Simulation summary

Task: estimate the r2SCAN result for Ca2Pd2Au5In in P4/mbm, no. 127.
Answer: formation enthalpy -0.58 eV/atom

Q: What does r2SCAN+rVV10 give for Cs3NaNp2Se6 in C2/m?
A: The Np spin moment magnitude (with SOC) is 2.89 μ_B.

Task: estimate the r2SCAN result for gordonite (MgAl2(PO4)2(OH)2·8H2O).
Answer: effective mass of holes at 4° to the a-axis 3.2 m₀, hole effective mass at 16° from the c axis 16 m₀ and hole mass 7° off the (010) normal 44 m₀

Task: estimate the r2SCAN result for Cr2NiIr8 in C2/m, no. 12.
Answer: largest local spin moment inside an integration sphere 2.29 μ_B

Task: estimate the r2SCAN result for Sc5Pt4Ge6 in Immm, no. 71.
Answer: shortest Ge–Ge bond length 2.44 Å, dNN(Pt–Ge) 2.46 Å and dNN(Sc–Ge) 2.74 Å

Task: estimate the HSE06 result for Pb2CdUS6 in R3, no. 146.
Answer: theoretical energy band gap 1.89 eV

Q: What does r2SCAN give for CaNiCu2 in R3m, no. 160?
A: The unscreened intraband plasma energy is 5.40 eV, the minimum unscreened plasma energy over polarizations is 3.91 eV, the ħω of the lowest plasmon is 7.58 eV, the plasmonic FOM (−Re ε/Im ε) at 633 nm is 0.50, the solar absorptance at zero transmittance is 39 % and the luminous transmittance T_lum for a 10 nm thin film is 37 %.

Task: estimate the HSE06 result for C15H16INO3 in P2_1, no. 4.
Answer: theoretical energy band gap 4.98 eV

Task: estimate the r2SCAN result for ZrO2 in Pnma, no. 62.
Answer: dNN(Zr–O) 2.08 Å

Task: estimate the r2SCAN result for Sc3Ni2Zn3 in P-62m, no. 189 (remark: metallic, and in good metals electrons carry most of the heat).
Answer: bulk modulus divided by modulus of rigidity 2.92, P-wave velocity VP 4.95 km/s, shear wave velocity 2.40 km/s, average elastic wave velocity vm 2.70 km/s, Debye temperature (ΘD) 316 K and minimum lattice thermal conductivity κ_min 0.84 W/mK

Task: estimate the r2SCAN+rVV10 shifted to the HSE06 gap result for RbNaWS4 in P2_1/m, no. 11.
Answer: theoretical absorption onset relative to the band gap 0.28 eV, threshold energy for direct absorption of 10 per micrometer 3.07 eV, direct-transition absorption coefficient α(589 nm) 0.00 per μm and ideal solar cell efficiency for a 0.5 μm thick absorber with direct absorption only 5.4 %

Q: What does r2SCAN give for SrHf2Pt2 in I4/mmm?
A: The DOS at EF is 0.55 per eV per atom.

Task: estimate the r2SCAN+rVV10 result for Ba2ScTaSe6 in R-3m, no. 166.
Answer: Bader partial charge averaged over Ba sites 1.54 e, Bader partial charge averaged over Sc sites 1.75 e, Bader partial charge averaged over Ta sites 1.98 e and Bader partial charge averaged over Se sites -1.14 e

Task: estimate the r2SCAN+rVV10 result for RbMgSnTe3 in P21/m.
Answer: DOS at the Fermi level (SOC included) 0.36 per eV per atom

Q: What does r2SCAN give for BaPdAu in P-6m2, no. 187?
A: The rigidity modulus is 18.6 GPa, the E is 50.1 GPa, the Poisson's ratio is 0.35, the density ρ is 8.94 g/cm^3, the bulk modulus is 52.3 GPa and the AU is 0.56.

Task: estimate the r2SCAN result for YP2 in P2_1/c, no. 14.
Answer: ε2 at 0.5 eV excluding the intraband (Drude) term 0.00, ε2 at 0.75 eV excluding the intraband (Drude) term 0.11, ε2 at 1 eV excluding the intraband (Drude) term 1.0, ε2 at 1.25 eV excluding the intraband (Drude) term 4.1, ε2 at 1.5 eV excluding the intraband (Drude) term 8.2 and ε2 at 2 eV excluding the intraband (Drude) term 13

Task: estimate the r2SCAN result for Hf2GeAs in R-3m, no. 166.
Answer: avg. Bader vol. (Hf) 14.4 Å³, avg. Bader vol. (Ge) 24.9 Å³ and avg. Bader vol. (As) 25.5 Å³

Task: estimate the r2SCAN result for CoNi2RhIr in P2_1/m, no. 11.
Answer: magnetic moment 0.94 μB per atom

Task: estimate the HSE06 result for C10H11BrN4 in P-1, no. 2.
Answer: theoretical energy band gap 4.31 eV

Q: What does HSE06 give for Fe3Al2Si3O12 in Cc?
A: The theoretical direct band gap is 3.91 eV.

Task: estimate the r2SCAN result for Sc6MgIn5 in Immm, no. 71.
Answer: occupation n_3d per Sc atom 1.9, centroid of the occupied Sc 3d PDOS (EF = 0) -1.54 eV, occupation n_5s per In atom 1.2, centroid of the occupied In 5s PDOS (EF = 0) -6.10 eV, occupation n_5p per In atom 2.6 and centroid of the occupied In 5p PDOS (EF = 0) -2.53 eV

Task: estimate the r2SCAN+rVV10 result for TlBa2BiS5 in Cmc2_1, no. 36.
Answer: Bader partial charge averaged over Tl sites 0.88 e, Bader partial charge averaged over Ba sites 1.50 e, Bader partial charge averaged over Bi sites 1.33 e and Bader partial charge averaged over S sites -1.04 e

Task: estimate the r2SCAN result for LaScAu4Al2 in R-3m, no. 166.
Answer: occupation n_5d per La atom 2.2, centroid of the occupied La 5d PDOS (EF = 0) -2.38 eV, occupation n_4f per La atom 0.2, centroid of the occupied La 4f PDOS (EF = 0) -2.27 eV, occupation n_3d per Sc atom 1.9 and centroid of the occupied Sc 3d PDOS (EF = 0) -2.88 eV

Q: What does r2SCAN give for ScHf3C4 in P2/c, no. 13?
A: The orbital-resolved DOS at EF for Sc 3d (eV⁻¹ per Sc atom) is 0.20, the orbital-resolved DOS at EF for Hf 5d (eV⁻¹ per Hf atom) is 0.14 and the orbital-resolved DOS at EF for C 2p (eV⁻¹ per C atom) is 0.38.

Task: estimate the r2SCAN result for LaAgGa in C2/m.
Answer: L* 79, a* value -1, b* 6 and CIELAB chroma 6

Task: estimate the r2SCAN+rVV10 result for Na2AgAcCl6 in R3, no. 146.
Answer: electron band mass 0.46 m₀

Q: What does HSE06 give for Cs8H5F3 in R-3m?
A: The theoretical direct band gap is 3.58 eV and the theoretical SOC-corrected band gap is 3.58 eV.

Task: estimate the r2SCAN result for TiCrB3 in Cmcm, no. 63.
Answer: occupation n_3d per Ti atom 2.9, centroid of the occupied Ti 3d PDOS (EF = 0) -3.30 eV, occupation n_3d per Cr atom 5.0, centroid of the occupied Cr 3d PDOS (EF = 0) -2.53 eV, occupation n_2p per B atom 2.6 and centroid of the occupied B 2p PDOS (EF = 0) -5.06 eV

Q: What does r2SCAN+U give for Mn5Cr(PO4)6 in P1?
A: The Bader partial charge averaged over Mn sites is 1.91 e, the Bader partial charge averaged over Cr sites is 2.02 e, the Bader partial charge averaged over P sites is 3.90 e and the Bader partial charge averaged over O sites is -1.46 e.

Task: estimate the r2SCAN result for Ti3Mn2Ir in P4/mmm, no. 123.
Answer: Bader partial charge averaged over Ti sites 1.29 e, Bader partial charge averaged over Mn sites -1.10 e and Bader partial charge averaged over Ir sites -1.66 e

Q: What does r2SCAN+U give for Cu3Fe(PO4)4 in Pm, no. 6?
A: The V/N is 12.4 A^3/atom.

Task: estimate the r2SCAN result for KAc(SeO3)2 in R-3, no. 148.
Answer: density-of-states mass of conduction electrons 6.9 m₀, conduction band effective density of states Nc at 300 K 4.6e+20 per cm³, E_CB2 − E_CB1 0.48 eV, effective mass of holes 1.6 m₀, hole DOS effective mass 1.7 m₀ and VB effective density of states at 300 K 5.5e+19 per cm³